- V_O filled by two H in amorphous In-Zn-O, In:Zn = 1:5: HSE06 (relaxed in HSE06) (remark: a learned potential made the glass; not checked against measurements; in r2SCAN it would probably ionise first at some sites) SD over sites of the lowest one-hop barrier, H moving among the metal atoms, q = 0 0.22 eV
- an O vacancy in amorphous In-Ga oxide (In:Ga = 3:1): HISS (remark: a learned potential made the glass; not checked against measurements) standard deviation over sites of the lowest single-hop vacancy migration barrier, charge +2 0.27 eV
- (2H)_O in low-density a-InGaZnO₄ (density 4.75 g/cm³): HSE06 (relaxed in HSE06) (remark: a learned potential made the glass; not checked against measurements; a larger cell would probably lower r2SCAN's barrier at some sites) standard deviation σ over sites of the smallest single-jump barrier from two H on metal atoms to molecular H₂ in the 0 charge state 0.30 eV, standard deviation over sites of the lowest single-jump migration barrier (two metal–H to one metal–H plus OH, charge 0) 0.43 eV
- H_O (one H on an O site) in amorphous In-Ga-Zn oxide with In:Ga:Zn = 3:2:1: HSE06 (remark: a learned potential made the glass; not checked against measurements; in r2SCAN it would probably ionise first at some sites) σ_sites of the minimum single-hop barrier for H moving from a metal to a hydroxyl, q = +1 0.48 eV, SD over sites of the lowest one-hop barrier, H moving among the metal atoms, q = +1 0.69 eV